| Crystal | Symmetry | Functional | Longest center-to-vertex distance in the Mo coordination polyhedron [Å] |
|---|---|---|---|
| Nb2WMoS8 | Pmm2 | r2SCAN+rVV10 | 2.434 |